Computed values

1. 20.1Ta2O5·35.1TiO2·35.1ZrO2·9.7Y2O3 glass: r2SCAN+rVV10 (remark: a learned potential made the glass) mean Born effective charge of oxygen -2.51 e, mean Born effective charge of tantalum 5.89 e, mean Born effective charge of titanium 4.99 e, mean Born effective charge of yttrium 4.13 e, mean Born effective charge of zirconium 5.33 e
2. 91.3ZrO2·8.7Al2O3 glass: r2SCAN+rVV10 (remark: a learned potential made the glass) mean Born effective charge of aluminum 3.01 e, mean Born effective charge of oxygen -2.46 e, mean Born effective charge of zirconium 5.07 e
3. La0.63Al0.19Hf0.09Y0.09O0.906N0.426 glass: r2SCAN+rVV10 (remark: a learned potential made the glass) mean Born effective charge of aluminum 2.48 e, mean Born effective charge of hafnium 3.88 e, mean Born effective charge of lanthanum 4.03 e, mean Born effective charge of nitrogen -3.09 e, mean Born effective charge of oxygen -2.62 e, mean Born effective charge of yttrium 3.66 e
4. amorphous Si73Mg27 oxynitride with 69% N: r2SCAN+rVV10 (remark: a learned potential made the glass) mean Born effective charge of magnesium 2.08 e, mean Born effective charge of nitrogen -2.32 e, mean Born effective charge of oxygen -2.01 e, mean Born effective charge of silicon 3.15 e
5. 41.8B2O3·58.2SiO2 glass: r2SCAN+rVV10 (remark: a learned potential made the glass) mean Born effective charge of boron 2.20 e, mean Born effective charge of oxygen -1.54 e, mean Born effective charge of silicon 3.25 e
6. 55.1SiO2·36.8SrO·8.1Al2O3 glass: r2SCAN+rVV10 (remark: a learned potential made the glass) mean Born effective charge of aluminum 2.63 e, mean Born effective charge of oxygen -1.75 e, mean Born effective charge of silicon 3.04 e, mean Born effective charge of strontium 2.42 e
7. amorphous Al68P14Si11B7 oxide: r2SCAN+rVV10 (remark: a learned potential made the glass) mean Born effective charge of aluminum 2.77 e, mean Born effective charge of boron 2.19 e, mean Born effective charge of oxygen -1.70 e, mean Born effective charge of phosphorus 3.53 e, mean Born effective charge of silicon 3.15 e
8. Ge27As23Se44S6 glass: r2SCAN+rVV10 (remark: a learned potential made the glass) mean Born effective charge of arsenic 0.41 e, mean Born effective charge of germanium 2.21 e, mean Born effective charge of sulfur -1.71 e, mean Born effective charge of selenium -1.37 e